| Compound | Space group | Functional | Result | experiment |
|---|---|---|---|---|
| Ga4Ti4Ta3NbO24 | Pm | r2SCAN+rVV10 | crystallographic density Dx 6.45 g/cm3; energy relative to competing phases 25 meV atom⁻¹; cohesive energy 6.55 eV/atom | - |
| tetragonal TiNbO4 | No. 109 | r²SCAN | crystallographic density Dx 5.07 g/cm3; energy relative to competing phases 22 meV atom⁻¹; cohesive energy 6.79 eV/atom; Fermi-level density of states 0.38 per eV per atom | - |
| orthorhombic Ba9AgCd4Sb9 | No. 26 | r2SCAN+rVV10 | crystallographic density Dx 5.83 g/cm3; energy relative to competing phases 12 meV atom⁻¹; cohesive energy 3.38 eV/atom | - |
| Ti2AlN | P63/mmc | r²SCAN | crystallographic density Dx 4.34 g/cm3; energy relative to competing phases -41 meV atom⁻¹; cohesive energy 5.73 eV/atom; Fermi-level density of states 0.46 per eV per atom | density 4.25 g/cm³ (211 MAX phase) |
| orthorhombic BeSnP2 | No. 33 | r²SCAN | crystallographic density Dx 3.97 g/cm3; energy relative to competing phases 12 meV atom⁻¹; cohesive energy 3.75 eV/atom | - |
| cubic LiZn2Sb | No. 225 | r²SCAN | crystallographic density Dx 5.63 g/cm3; energy relative to competing phases 355 meV atom⁻¹; cohesive energy 1.75 eV/atom; Fermi-level density of states 0.22 per eV per atom | - |
| monoclinic ordered Hf0.5Ti0.5O2 | No. 15 | r²SCAN | crystallographic density Dx 7.70 g/cm3; energy relative to competing phases 6 meV atom⁻¹ | Hf0.5Ti0.5O2 (Pbcn): density 7.21 g/cm³ |
| trigonal K2F | No. 164 | r²SCAN | crystallographic density Dx 1.65 g/cm3; energy relative to competing phases 102 meV atom⁻¹; cohesive energy 2.71 eV/atom; Fermi-level density of states 0.22 per eV per atom | - |
| trigonal Rb2HfTe2F | No. 164 | r2SCAN+rVV10 | crystallographic density Dx 6.04 g/cm3; energy relative to competing phases 134 meV atom⁻¹; cohesive energy 4.03 eV/atom; Fermi-level density of states 0.35 per eV per atom | - |
| orthorhombic PbThTeO6 | No. 19 | r²SCAN | crystallographic density Dx 8.16 g/cm3; energy relative to competing phases 43 meV atom⁻¹; cohesive energy 5.27 eV/atom | - |
| rhombohedral ordered Hg0.5Zn0.5S | No. 160 | r2SCAN+rVV10 | crystallographic density Dx 6.15 g/cm3; energy relative to competing phases 57 meV atom⁻¹; cohesive energy 2.70 eV/atom | - |
| orthorhombic CuAsS2 | No. 62 | r²SCAN | crystallographic density Dx 4.31 g/cm3; energy relative to competing phases 56 meV atom⁻¹; cohesive energy 3.39 eV/atom | - |
| cubic Ba3PbSe4 | No. 221 | r2SCAN+rVV10 | crystallographic density Dx 5.65 g/cm3; energy relative to competing phases 22 meV atom⁻¹; cohesive energy 4.51 eV/atom | - |
| orthorhombic Pt2IrTeSe5 | No. 62 | r²SCAN | crystallographic density Dx 8.64 g/cm3; energy relative to competing phases 20 meV atom⁻¹; cohesive energy 4.13 eV/atom | - |
| SrLaAlTiO6 | F-43m | r²SCAN | crystallographic density Dx 5.81 g/cm3; energy relative to competing phases 12 meV atom⁻¹; cohesive energy 6.63 eV/atom | - |
| tetragonal Mo2B | No. 87 | r²SCAN | crystallographic density Dx 9.23 g/cm3; energy relative to competing phases 19 meV atom⁻¹; cohesive energy 6.15 eV/atom; Fermi-level density of states 0.67 per eV per atom | Mo2B (CuAl2 type, I4/mcm): density 9.31 g/cm³ (X-ray density) |
| cubic RuRhIn2 | No. 225 | r2SCAN+rVV10 | crystallographic density Dx 11.11 g/cm3; cohesive energy 4.76 eV/atom; Fermi-level density of states 0.309 per eV per atom | - |
| orthorhombic ZnAs2 | No. 33 | r²SCAN | crystallographic density Dx 5.11 g/cm3; energy relative to competing phases 6 meV atom⁻¹; cohesive energy 2.62 eV/atom | ZnAs2 (monoclinic, P21/c): density 4.94 g/cm³ |
| CoAl5Te3O18 | Cmm2 | r²SCAN | crystallographic density Dx 5.53 g/cm3; energy relative to competing phases 0 meV atom⁻¹; cohesive energy 5.17 eV/atom | - |
| L12 Fe3Ni | - | revTPSS | crystallographic density Dx 8.47 g/cm3; Fermi-level density of states 1.18 per eV per atom | - |
| delafossite CuCoO2 | No. 166 | r2SCAN+U+rVV10 | crystallographic density Dx 6.60 g/cm3; energy relative to competing phases -9 meV atom⁻¹ | - |
| monoclinic CuTa2O6 | No. 14 | r2SCAN+U | crystallographic density Dx 8.41 g/cm3; energy relative to competing phases 21 meV atom⁻¹ | - |
| rock-salt GeS | Fm-3m | r²SCAN | crystallographic density Dx 4.43 g/cm3; energy relative to competing phases 163 meV atom⁻¹; cohesive energy 3.56 eV/atom; Fermi-level density of states 0.00 per eV per atom | GeS (Pnma): cohesive energy 715 kJ/mol (heats of formation); GeS (amorphous): density 3.31 g/cm³ (red-brown form, specific gravity) |
| orthorhombic BaIn2Bi | No. 63 | r2SCAN+rVV10 | crystallographic density Dx 7.06 g/cm3; energy relative to competing phases 50 meV atom⁻¹; cohesive energy 3.10 eV/atom; Fermi-level density of states 0.39 per eV per atom | - |